Calculated properties

| Crystal | Symmetry | Case | Method | Remark | Result |
|---|---|---|---|---|---|
| reaction Co(tmeda)Cl2* → Co(tmeda)Cl* + Cl* on Si-terminated CoSi2(111) precovered with 2.7 N(CH3)2 per nm² | - | 1.49 nm² cell, tmeda: tetramethylethylenediamine | harmonic transition-state theory on rev-vdW-DF2 | this method missed its lab check on clean surfaces' barriers; only an estimate, as no saddle converged; may be too fast, as any rise to the separated fragments isn't counted | log10 of the reaction probability per collision from the gas (300 °C, if the layer doesn't block it) 0.0 |
| pristine (111) facet of Ir | - | ordered monolayer of the carboxylic acid C8H8O2 (R-COOH → RCOO* + ½ H2, R = benzyl) | rev-vdW-DF2 | not checked against measurements; a thicker slab probably binds a little more strongly; a small difference, which magnifies errors | reaction energy per added molecule (on going from 3.93 to 4.49 per nm², negative if favourable) 0.5 eV; reaction energy per added molecule (on going from 4.49 to 5.24 per nm², negative if favourable) 0.0 eV |
| W atom inserted into amorphous Si3N4 | - | charge +4, Fermi level at the gap centre, ⟨lowest-energy site⟩ averaged over the simulation cells | HSE06 on r2SCAN geometries | not checked against measurements; a learned potential made the glass; the guest binds to a flaw of the glass in some cells; the glass settled further in some cells | solution energy (against a free W atom) -1.58 eV |
| Al(C2H5)3 adsorbed on Al-terminated γ-TiAl(110) precovered with 17.5 Al per nm² | - | periodic surface cell of 1.37 square nanometres | rev-vdW-DF2 | - | net Bader charge on the adsorbate -0.31 e; work function change on adsorption -0.24 eV; highest harmonic wavenumber of the adsorbate 3015 cm-1 |
| non-crystalline In–Ga–Zn oxide with [In]:[Ga]:[Zn] = 5:1:6 | - | O atom (bonded to 2 In and 3 Zn; 3.85 Å from the defect) at interstitial H (charge +1; as a hydroxyl; nearest metals Ga at 2.6 Å, In at 2.7 Å, In at 2.8 Å, In at 2.9 Å and Zn at 3.3 Å) | DFT (r2SCAN) | such values missed their lab check; a learned potential made the glass | quadrupole coupling C_Q of ¹⁷O 2.81 MHz; field-gradient asymmetry η 0.21 |
| pristine copper (111) substrate | - | C atom (in CH3N; bonded to 3 H and N) of the adsorbed product of the step NMe2* → NMe* + CH3* (earlier: NMe2 is adsorbed alone), surface concentration Γ = 1.14 nm⁻² | PBEsol ΔSCF on r2SCAN+rVV10 geometries | not checked against measurements; the product may have lower forms | core-level C 1s binding-energy shift (relative to C bonded to 3 H and N in gaseous HNMe2, after adding the adsorbate-free surface's work function) -1.54 eV |
| baddeleyite-type hafnia | - | Mg_Hf–C_O complex, O site (3 × Hf, 2.04–2.14 Å), q = -2 | DFT (r2SCAN) | such values missed their lab check | initial-state O 1s binding-energy shift from the perfect crystal (one atom 3.3 Å from the defect's centre, the lower in value of 2 sorts there) -0.49 eV; initial-state O 1s binding-energy shift from the perfect crystal (one atom 3.3 Å from the defect's centre, the higher in value of 2 sorts there) -0.38 eV; initial-state O 1s binding-energy shift from the perfect crystal (one atom 3.5 Å from the defect's centre) -0.39 eV; initial-state O 1s binding-energy shift from the perfect crystal (mean over 2 atoms 3.8 Å from the defect's centre) -0.77 eV |
| sixfold-coordinated site on the α-AlF3 (01-12) surface | - | ligand transfer F* + Al(CH3)3 → CH3* + AlF(CH3)2, which hands CH3 to a top Al atom (originally bonded to 6 F; already with 1 CH3 in place of as many F), in-plane supercell area: 1.92 nm2 | HSE06-D3(BJ)//r2SCAN+rVV10 | not checked against measurements | adsorption energy before reaction (negative if bound) -1.77 eV |
| TiSi2 | Cmcm | Sc migration by the vacancy mechanism, on Ti's site, paired with a vacancy of Ti, axes a < c < b | RPBE on r2SCAN geometries | not checked against measurements | solute-vacancy binding energy (positive if they attract) 0.03 eV |
| corundum (aluminum oxide) | - | Sc_Al center, spin-polarized, total moment 0 μB at charge state 0 and 1 μB at charge state -1 | hybrid DFT (HSE06) | such values missed their lab check | relaxation energy (charge 0, from the geometry of charge -1) 1.14 eV; Huang Rhys factor (charge 0, from the geometry of charge -1) 13; effective phonon energy (charge 0, along the 0/-1 configuration coordinate) 76 meV; effective phonon energy (charge -1, along the 0/-1 configuration coordinate) 74 meV; emission width at 0 K (hole capture at charge -1) 0.74 eV |
| quartz-type germania | - | Pd_Ge center | DFT (r2SCAN) | the spin is unsure | unpaired electrons (charge -4) 0.0; local moment on the Pd atom (charge +4, in its PAW sphere) 0.10 μB; local moment on the Pd atom (charge +3, in its PAW sphere) 0.54 μB; local moment on the Pd atom (charge +1, in its PAW sphere) 0.41 μB; local moment on the Pd atom (charge 0, in its PAW sphere) 0.90 μB; local moment on the Pd atom (charge -1, in its PAW sphere) 0.59 μB |
| nickel monosilicide | Pnma, no. 62 | suspended (100)-oriented film, 1.28 nm in thickness,, 20 atomic layers, Si termination top and bottom, bulk-truncated d_12(Si–Ni) = 0.87 Å, ordered F adatoms (5.4 nm⁻²) on the top face only, 300 K, I ∥ [010], site-projected within atomic spheres | DFT (r2SCAN) | - | share of the ballistic conductance (layer 12 from the top, Si) 1.5 %; share of the ballistic conductance (layer 13 from the top, Si) 1.3 %; share of the ballistic conductance (layer 14 from the top, Ni) 7.0 %; share of the ballistic conductance (layer 15 from the top, Ni) 6.6 %; share of the ballistic conductance (layer 16 from the top, Si) 2.1 %; share of the ballistic conductance (layer 17 from the top, Si) 1.7 % |
| MgZnO2 (space group 26, Pmc2₁) with an Nb concentration of 6.6×10²⁰ cm⁻³ on Mg sites (3.12% of them) | - | neutral dopants arranged periodically in an ordered alloy, fixed undoped r2SCAN cell, without spin-orbit interaction | TASK on r2SCAN geometries | not checked against measurements | theoretical band gap of the undoped host 3.782 eV |
| c-BN | - | Cu substitutional on B, charge -1, spin 1/2, about Cs symmetry, nucleus: B with 4 N at 1.49 to 1.58 Å, 2.6 Å from the atom with the most spin | PBEsol on HSE06 geometries | - | isotropic ¹¹B hyperfine coupling a 0.33 MHz; axial ¹¹B hyperfine coupling b (A∥ = a + 2b) 1.12 MHz; quadrupole coupling eQVzz/h of ¹¹B -0.64 MHz; net spin on the atom (in its Voronoi cell) 0.000 electrons |
| polar orthorhombic (Pca21) HfO2 with Y on 6.25% of the cation sites and Nb on 6.25% of the cation sites | - | (001) film at -2% biaxial strain, one quasi-random Hf28Y2Nb2O64 cell | r2SCAN+rVV10 | - | mean polar displacement of the anions from their fluorite sites 0.300 Å |
| gas-phase dissociative ionization e⁻ + NbCl4(OiPr) → NbCl3(OiPr) + Cl⁺ + 2 e⁻ | - | - | B2GP-PLYP-D3(BJ)//ωB97X-D3(BJ) | not checked against measurements | thermochemical threshold energy at 0 K 16.24 eV |
| 5 Ti(C6H6)2(g) + 6 Si2Cl6(g) → Ti5Si3(s) + 10 C6H6(g) + 9 SiCl4(g) | - | - | CCSD(T) with measured sublimation enthalpies and rev-vdW-DF2's formation energy of the solid | - | reaction enthalpy at 298 K -6.64 eV |
| SiH3CH3 on Si-terminated tetragonal MoSi2(112) with 6.5 CH3 nm⁻² preadsorbed | - | periodic surface cell of 1.24 square nanometres | RPBE//rev-vdW-DF2 | the same calculation in rev-vdW-DF2 missed its lab check on clean surfaces; the surface itself rearranges; the layer rearranges into a lower form than its reference; may include a further rebuilding of the surface | adsorption energy (negative if bound) 0.14 eV; change in adsorption energy from the clean surface (positive if weaker) 0.00 eV |
| beta-Ga2O3 | C2/m | Ca on Ga's site next to Zr on Ga's site, charge +1, spin 1/2, on the Ga site with 6 O at a mean 2.00 Å and the Ga site with 6 O at a mean 2.00 Å, about C1 symmetry, nucleus: O with 3 Ga at 1.84 to 1.97 Å, 2.77 Å from the atom with the most spin | hybrid DFT (HSE06) | - | principal ¹⁷O hyperfine value (smallest in size) -2.38 MHz; principal ¹⁷O hyperfine value (middle in size) -2.65 MHz; principal ¹⁷O hyperfine value (largest in size) -37.4 MHz; core-polarization part of the isotropic ¹⁷O hyperfine coupling 9.64 MHz |
| reaction Al(CH3)3* → Al(CH3)2* + CH3* on Mo(110) precovered with 2.3 acac per nm² | - | 1.75 nm² cell, acac: acetylacetonate | harmonic transition-state theory on optB88-vdW//rev-vdW-DF2 | the same calculation in rev-vdW-DF2 missed its lab check on clean surfaces' barriers; the layer has a lower arrangement that the search missed; may be too fast, as any rise to the separated fragments isn't counted | log10 of the forward rate constant in s⁻¹ (200 °C) 12.3; log10 of the forward rate constant in s⁻¹ (300 °C) 12.5; log10 of the forward rate constant in s⁻¹ (400 °C) 12.6; log10 of the reaction probability per collision from the gas (300 °C, if the layer doesn't block it) -0.1 |
| HZO | Pc, no. 7 | Rh_Hf center, total magnetization (μB): 1 for q = -2, 0 for q = -3, metastable minimum for q = -3 | hybrid DFT (HSE06) | a lower electronic state was found; one vibration describes it poorly; such barriers missed their lab check, and real ones can be far lower | classical capture barrier from the configuration-coordinate curves (electron capture at charge -2) 0.03 eV; Marcus capture barrier (electron capture at charge -2) 0.02 eV |
| gaseous GeOBr2 | - | name: dibromooxogermanium | G0W0@ωB97X-D3(BJ)//ωB97X-D3(BJ) | - | binding energy of occupied level 1 (counted from the highest, with levels of like energy grouped) 10.8 eV; binding energy of occupied level 2 (counted from the highest, with levels of like energy grouped) 11.1 eV; binding energy of occupied level 3 (counted from the highest, with levels of like energy grouped) 11.7 eV; binding energy of occupied level 4 (counted from the highest, with levels of like energy grouped) 12.0 eV; binding energy of occupied level 5 (counted from the highest, with levels of like energy grouped) 12.0 eV; binding energy of occupied level 6 (counted from the highest, with levels of like energy grouped) 12.9 eV |
| GaAs(110), with one OH on each top Ga and one H on each top As | - | band of the antisymmetric Si-C stretch of CH3 bonded to Si (mixed with the rock of CH3 bonded to Si; 2 modes per cell) at the reacting site after the step O-H* + SiMe3(NMe2) → O-SiMe3* + HNMe2, 1.4 nm² cell | rev-vdW-DF2 | the product may have lower forms | mean length of the stretching bonds 1.880 Å |
| SiH3SiH2SiH2/Mo3Si(110) (Si termination, CO precoverage 3.0 nm⁻²) | - | periodic surface cell of 1.35 square nanometres | optB88-vdW//rev-vdW-DF2 | the same calculation in rev-vdW-DF2 missed its lab check on clean surfaces | formation energy (against SiH4(g) and H2(g)) -1.62 eV |